Simulation summary

Compound	Symmetry	Theory	Remark	Result
CaYAuSn	F4̄3m	HSE06 hybrid DFT	-	Poisson's ratio (Voigt–Reuss–Hill average) 0.275
NbMnIrAl	F4̄3m	DFT (PBEsol)	-	Poisson's ratio (Voigt–Reuss–Hill average) 0.295; longitudinal sound velocity vl (polycrystalline) 6.035 km/s; polycrystalline transverse sound velocity 3.254 km/s; θD^el 449.9 K
TiMnRhGe	F4̄3m	DFT (PBEsol)	-	Poisson's ratio (Voigt–Reuss–Hill average) 0.294; longitudinal sound velocity vl (polycrystalline) 6.446 km/s; polycrystalline transverse sound velocity 3.479 km/s; θD^el 492.9 K
Sc3TiN4	Pm-3m	DFT (PBEsol)	-	Poisson's ratio (Voigt–Reuss–Hill average) 0.189
FeCoNi3Pt3	C2/m	DFT (PBEsol)	-	Poisson's ratio (Voigt–Reuss–Hill average) 0.299; longitudinal sound velocity vl (polycrystalline) 5.189 km/s; polycrystalline transverse sound velocity 2.777 km/s; θD^el 398.0 K
TaW7	Pm-3	DFT (PBEsol)	-	Poisson's ratio (Voigt–Reuss–Hill average) 0.316
Mn₃Co₅	Pmm2	DFT (PBEsol)	doubtful	Poisson's ratio (Voigt–Reuss–Hill average) 0.263; longitudinal sound velocity vl (polycrystalline) 7.014 km/s; polycrystalline transverse sound velocity 3.981 km/s; θD^el 608.2 K
YMn₃Ga₄O₁₂	Im3̄	SevenNet-0 (machine-learned potential)	not the ground state	Poisson's ratio (Voigt–Reuss–Hill average) 0.300; longitudinal sound velocity vl (polycrystalline) 7.058 km/s; polycrystalline transverse sound velocity 3.775 km/s; θD^el 575.9 K
PbSn₃Te₄	Cmmm	DFT (PBEsol)	-	Poisson's ratio (Voigt–Reuss–Hill average) 0.241; longitudinal sound velocity vl (polycrystalline) 3.480 km/s; polycrystalline transverse sound velocity 2.034 km/s; θD^el 212.2 K
Co₂Al₃Si	Fd3̄m	HSE06 hybrid DFT	-	Poisson's ratio (Voigt–Reuss–Hill average) 0.234
Rb₂ReBr₆	Fm3̄m	r2SCAN meta-GGA	not the ground state	Poisson's ratio (Voigt–Reuss–Hill average) 0.268; longitudinal sound velocity vl (polycrystalline) 2.267 km/s; polycrystalline transverse sound velocity 1.276 km/s; θD^el 131.9 K
Sc₃ZnO	Pm3̄m	r2SCAN meta-GGA	-	Poisson's ratio (Voigt–Reuss–Hill average) 0.194; longitudinal sound velocity vl (polycrystalline) 7.092 km/s; polycrystalline transverse sound velocity 4.369 km/s; θD^el 564.6 K